{"compound": "Ca2AuSn", "space_group": "Fm-3m", "method": "DFT (r2SCAN)", "unscreened plasma energy of free electrons [eV]": 4.87, "lowest plasmon [eV]": 11.23, "plasmonic quality −ε1/ε2 at 633 nm": 0.48, "sunlight absorbed by an opaque piece [%]": 40, "daylight through a 10 nm film [%]": 34, "mean interband ε2 from 800 to 2500 nm": 22}
{"compound": "AgInI2", "space_group": "C2/m", "method": "hybrid DFT (HSE06)", "computed least direct gap [eV]": 2.30, "computed band gap with spin-orbit coupling [eV]": 2.22, "computed least direct gap with spin-orbit coupling [eV]": 2.22}
{"compound": "L12 Cu3Zn", "method": "DFT (r2SCAN)", "electrons per atom (filled shells, Cu 3d)": 9.8, "band centre from the Fermi level (filled shells, Cu 3d) [eV]": -3.25, "electrons per atom (filled shells, Zn 3d)": 10, "band centre from the Fermi level (filled shells, Zn 3d) [eV]": -7.75}
{"compound": "ScNi5Al4", "space_group": "P4/mmm, tetragonal", "method": "DFT (r2SCAN)", "permittivity at 633 nm (ε1)": -0.88, "permittivity at 633 nm (ε2)": 8.8}